First-principles data

AlOCl, two-dimensional crystal, on the lattice of VOCl
functional: BLYP
E_vac − E_VBM: 7.87 eV

Hf2O (space group P4_2/mnm, no. 136)
functional: HISS
calculated electronic band gap: 0.00 eV

FePd2PtNi4 (space group Pmmm, no. 47)
functional: r2SCAN meta-GGA
unit-cell edge length a: 3.590 angstrom
b: 3.754 angstrom
c lattice constant: 7.454 angstrom
density: 11.55 g/cm^3
mean nearest-neighbour distance: 2.547 angstrom

ScCu2O4 (space group I4_1/a, no. 88), on the lattice of GdCu2O4
functional: PBEsol+SOC
magnetic moment per atom: 0.11 μ_B/atom

YbPt (space group Pm-3m), +2.4% biaxial strain in the (111) plane
functional: AM05
⟨v_F⟩: 0.365 10⁵ m/s

NbMoRuCo (space group F-43m, no. 216), -2.4% uniaxial strain along [111]
functional: AM05
magnetic moment per atom: 0.12 μ_B/atom

Ca3NiMnO6 (space group R-3c, no. 167), -3.6% biaxial strain in the (11-20) plane
functional: r2SCAN meta-GGA
remark: not the ground state
c lattice constant: 10.13 angstrom
density: 4.550 g/cm^3
mean nearest-neighbour distance: 2.017 angstrom
smallest first-neighbour distance of nickel: 2.056 angstrom
distance from Ni to its farthest first-shell neighbor: 2.098 angstrom
out-of-plane strain ε_⊥ for the (11-20) orientation: 2.584 %
lab value: unstrained Ca3NiMnO6 (K4CdCl6 type, R-3c): a = 9.096, c = 10.567 Å

Co2AgSi4 (space group R-3m, no. 166)
functional: r2SCAN meta-GGA
electronic DOS in a window of about ±0.2 eV centered on the Fermi energy: 0.367 states/eV per atom
G_VRH: 45.89 GPa
VRH-averaged elastic modulus E: 123.1 GPa
second-order elastic constant C11: 231.9 GPa
second-order elastic constant C12: 98.38 GPa
second-order elastic constant C13: 52.77 GPa

Co4AuGa5 (space group P4/mmm)
functional: r2SCAN meta-GGA
calculated electronic band gap: 0.00 eV

HgWO4 (space group I41/a)
functional: DFT-LDA
remark: doubtful: it includes the strain energy of another functional's geometry
formation energy from the elements: -1.82 eV per atom
lab value: HgWO4 (C2/c): formation enthalpy -937 kJ/mol (298 K)

WCu4 (space group I4/m, no. 87)
functional: rev-vdW-DF2
remark: doubtful: it includes the strain energy of another functional's geometry
formation energy from the elements: 0.39 eV per atom

hexagonal diamond Si (space group P6_3/mmc, no. 194)
functional: Tersoff (force field)
bulk elastic modulus: 98 GPa
lab value: Si (diamond, Fd-3m): bulk modulus 99 GPa